Simulation summary

Ni5Al2Ge (nickel aluminum germanide) (space group C2/m, No. 12), zinc incorporated on the aluminum sublattice (Zn_Al), 1 in every 8 substituted
functional: r2SCAN+rVV10
remark: doubtful: the average over energy may be far from the value at the Fermi level itself, and can even change the other way
DOS near E_F (about ±0.4 eV): 0.570 states/eV per atom

Zr3MoC2N2 (010) surface (space group Cm, No. 8), 8.0 Å slab
functional: rev-vdW-DF2
work function Φ: 3.46 eV

Ba2Ir3O8 (barium iridium oxide) (space group C2/m, No. 12)
functional: EV93
remark: doubtful: the average over energy may be far from the value at the Fermi level itself, and can even change the other way
DOS near E_F (about ±0.4 eV): 0.462 states/eV per atom

Rb3NaAu2Sb2 (rubidium sodium gold antimonide) (space group Pm, No. 6)
functional: TM
calculated E_gap: 0.82 eV

Cd3InAlO6 (cadmium indium aluminum oxide) (space group R3m, No. 160), neutral vacancy on the cadmium sublattice (V_Cd) (site 3 of 3), 33-atom simulation cell
functional: r2SCAN+rVV10
total spin magnetic moment of the cell: 2 μ_B
max. atomic spin moment m_s: 0.446 μ_B

Au4Si (space group C2221), (001) surface, 11.7 Å film
functional: HSE06
DOS near E_F (about ±0.2 eV): 0.246 states/eV per atom

Rb2MnF5 (rubidium manganese fluoride) (space group P4/mmm, No. 123), neutral hydrogen in an interstitial position (H_i), 32-atom simulation cell
functional: HSE06
remark: doubtful
calculated maximum gap around the Fermi energy: 2.096 eV
total spin magnetic moment of the cell: 0.001 μ_B
max. atomic spin moment m_s: 4.193 μ_B

InGa6AlN8 (space group F-43m), neutral Al-on-Ga antisite, 32-atom cell
functional: LDA
calculated maximum gap around the Fermi energy: 1.639 eV
calculated energy gap between occupied and unoccupied states: 1.639 eV

Y4RuCu3 intermetallic (space group P4/mmm, No. 123), (110) facet, 12.0 Å slab
functional: PET-OMat-S (machine-learned potential)
surface energy: 1.05 J/m²

LiNbO3 (lithium niobium oxide) (space group Pm, No. 6), rhenium incorporated on the niobium sublattice (Re_Nb), 1 in every 6 substituted
functional: PBEsol
calculated maximum gap around the Fermi energy: 1.358 eV
calculated energy gap between occupied and unoccupied states: 0.146 eV
measured: undoped LiNbO3 (R3c): band gap 4.19 eV (ultraviolet reflectivity)

YPdAl intermetallic (space group Pnma, No. 62), (001) facet, 7.7 Å slab
functional: r2SCAN+D3(BJ)-ATM
calculated E_gap: 0.00 eV

Cs2IrF6 (space group Fm-3m)
functional: r2SCAN
remark: doubtful: the run may have ended in a false, metastable or unconverged electronic or spin state
DOS near E_F (about ±0.4 eV): 0.491 states/eV per atom
spin polarization around the Fermi energy: -90.05 %